DFT results

With r²SCAN+rVV10, we obtain for K3Ce3GeS8 [R-3m] a spontaneous magnetization of 0.028 T and an electron spin polarisation at εF of 100 %.
Calculations on BiCuW2O8 [P-1] with r²SCAN yield a mean atoms-in-molecules (AIM) charge on Bi of 2.15 e, a mean atoms-in-molecules (AIM) charge on Cu of 0.83 e, a mean atoms-in-molecules (AIM) charge on W of 3.06 e and a mean atoms-in-molecules (AIM) charge on O of -1.14 e.
With r²SCAN, we obtain for Rh4BiSb12 [Im-3] a Fermi-level density of states of 0.26 per eV per atom.
Calculations on K2UTaO6 [Fm-3m] with r²SCAN+U yield a shear modulus of 90.0 GPa, an elastic modulus of 230 GPa, a negative ratio of transverse to axial strain of 0.28, a crystal density of 6.88 g cm⁻³, an incompressibility K of 173 GPa and a universal elastic anisotropy index of 0.48.
Calculations on Ba4PdPtI2 [P2/m] with r²SCAN+rVV10 yield a DOS at EF with SOC of 0.68 per eV per atom.
Calculations on Sc2AlCrO6 [R3] with r²SCAN+U yield an energy separation to the next valence band of the same spin of 0.06 eV.
With r²SCAN, we obtain for Ta2V3Mo6 [C2/m] a mean atoms-in-molecules (AIM) charge on Ta of 0.11 e, a mean atoms-in-molecules (AIM) charge on V of 0.60 e and a mean atoms-in-molecules (AIM) charge on Mo of -0.34 e.
Calculations on La2Pd5Zn12 [R-3m] with r²SCAN yield an unscreened free-electron (Drude) plasma energy of 3.46 eV, a minimum unscreened plasma energy over polarizations of 3.18 eV, an energy of the lowest-lying plasmon of 11.97 eV, a plasmonic quality factor −ε1/ε2 at 633 nm of 0.73, a solar absorptance of an opaque sample of 31 % and a fraction of daylight transmitted by a 10-nm-thick film of 31 %.
Calculations on Pd6AgZn [P4/mmm] with r²SCAN yield an imaginary part of the dielectric constant due to interband transitions at 0.5 eV of 69, an imaginary part of the dielectric constant due to interband transitions at 0.75 eV of 39, an imaginary part of the dielectric constant due to interband transitions at 1 eV of 26, an imaginary part of the dielectric constant due to interband transitions at 1.25 eV of 22, an imaginary part of the dielectric constant due to interband transitions at 1.5 eV of 21 and an imaginary part of the dielectric constant due to interband transitions at 2 eV of 17.
Calculations on Cs3In2PuBr9 [C2/m] with r²SCAN+U yield an atomic volume of 40 Å^3/atom.
With r²SCAN, we obtain for SrYMg2 [P4/mmm] an atomic volume of 32 Å^3/atom.
Calculations on Mg4Pt3Ag [R-3m] with r²SCAN (remark: metallic, and in good metals electrons carry most of the heat) yield a ratio of bulk to shear moduli (K/G) of 4.59, a compressional wave velocity of 3.79 km s⁻¹, a vt of 1.56 km s⁻¹, a vm of 1.76 km s⁻¹, a Debye temperature TD of 208 K and a glass limit of κ_lat of 0.60 W/mK.
With r²SCAN shifted to the HSE06 gap, we obtain for K2TmPuO6 [Fm-3m] an E_onset (direct absorption, α = 10/μm) of 3.16 eV, an α at 589 nm (direct transitions only) of 0.00 per μm and an ideal solar cell efficiency for a 0.5 μm thick absorber with direct absorption only of 3.1 %.
With r²SCAN, we obtain for La2NiGe3 [Fmmm] an imaginary part of the dielectric constant due to interband transitions at 0.5 eV of 26, an imaginary part of the dielectric constant due to interband transitions at 0.75 eV of 18, an imaginary part of the dielectric constant due to interband transitions at 1 eV of 18, an imaginary part of the dielectric constant due to interband transitions at 1.25 eV of 22, an imaginary part of the dielectric constant due to interband transitions at 1.5 eV of 28 and an imaginary part of the dielectric constant due to interband transitions at 2 eV of 19.
With r²SCAN, we obtain for Ba2Ca3Au2 [C2/m] a formation energy of -0.5 eV/atom.
With r²SCAN, we obtain for L12 MnPt3 a bulk modulus of 229 GPa.
With r²SCAN + SOC, we obtain for Cs3InGa8 [I-4m2] a spin splitting of the valence band of 33 meV and a CB spin splitting of 6 meV.
Calculations on Sr2UO5 [P21/c] with HSE yield a calculated band-gap energy of 4.1 eV.
Calculations on Y6Ag5In [Cmmm] with r²SCAN yield a Fermi-level density of states of 0.55 per eV per atom.
Calculations on La6CrGe2S14 [P1] with r²SCAN yield a mean atoms-in-molecules (AIM) charge on La of 1.95 e, a mean atoms-in-molecules (AIM) charge on Cr of 1.19 e, a mean atoms-in-molecules (AIM) charge on Ge of 1.44 e and a mean atoms-in-molecules (AIM) charge on S of -1.13 e.
Calculations on CaYNi4Sn2 [P-6m2] with r²SCAN yield a spectral extent of optical hyperbolicity of 0.00 eV and a mean imaginary dielectric constant ε₂ due to interband transitions at wavelengths of 800 to 2500 nm of 13.
With r²SCAN, we obtain for LiSrScF6 [P-31c] a formation energy of -4.0 eV/atom.
Calculations on PdAg2F [P4/mmm] with r²SCAN yield an imaginary part of the dielectric constant due to interband transitions at 3 eV of 6.4 and an imaginary part of the dielectric constant due to interband transitions at 5 eV of 4.5.
With r²SCAN, we obtain for SrGaSn2 [C2/c] a dNN(Ga–Sn) of 2.74 angstrom and a dNN(Sr–Ga) of 3.39 angstrom.